First-principles data

* diamond-cubic Ge (Fd-3m), Cd on Ge's site: hybrid DFT (HSE06) d_min(Cd–Ge), q = 0 2.49 Å, Cd dopant offset from the lattice site at q = 0 0.02 Å, d_min(Cd–Ge), q = -1 2.49 Å, Cd dopant offset from the lattice site at q = -1 0.01 Å